r2SCAN+U run on MoTaBa2O6 in Fm-3m, no. 225 finished: density of states effective mass for electrons = 1.5 m_e, electron effective density of states (Nc) at room temperature = 4.5e+19 per cm³, separation between the lowest conduction band and the next one of the same spin = 0.74 eV, hole eff. mass = 1.7 m_e, valence band DOS mass = 3.1 m_e, effective density of states in the valence band at room temperature = 1.4e+20 per cm³
r2SCAN+rVV10 run on γ-PdCl2 in P21/c finished: valence band DOS mass = 1.7 m_e, effective density of states in the valence band at room temperature = 5.4e+19 per cm³, energy separation between the two highest valence bands = 0.50 eV
r²SCAN run on SrMn3Al9 in C2/m finished: resistivity–mean free path product along the worst axis = 29.3 ×10⁻¹⁶ Ω m²
r²SCAN run on Co5KS8 in C2/m, no. 12 finished: m*_h (9° off [10−1]) = 0.68 m_e, hole mass along the b-axis = 2.6 m_e, m*_h (31° off [101]) = 8.2 m_e
r²SCAN run on Fe4TaTi5 in P4/mmm, no. 123 finished: color coordinate L* = 81, CIE 1976 a* coordinate = 0.00, yellowness (b*) = 0.00, C* (CIELAB color) = 0.00
r²SCAN run on Bi3Ba4F17 in P1, no. 1 finished: average Bader charge of Ba = 1.74 e, average Bader charge of Bi = 2.28 e, average Bader charge of F = -0.81 e
r2SCAN+rVV10 shifted to the HSE06 gap run on EuFrSb in P4/nmm, no. 129 finished: calculated optical absorption onset relative to E_g = 0.12 eV, energy at which direct absorption first reaches 10 per micrometre = 1.72 eV, direct absorption coefficient at 589 nm = 12 per μm, ideal solar cell efficiency for a 0.5 μm thick absorber with direct absorption only = 26.8 %
r2SCAN+rVV10 run on C4H10CuN2O4 in C2/m finished: bulk modulus K = 31 GPa